[r2SCAN with spin-orbit coupling, by independent particles and with the shift to HSE06's gap, at 589 nm] trigonal SrBi2O6 in P-31m, no. 162, gap: HSE06, wavelength: 589, thickness: 500: refractive index at 589 nm, if that lies below the direct gap with spin-orbit coupling = 2.10, birefringence at 589 nm, if that lies below the direct gap with spin-orbit coupling = 0.085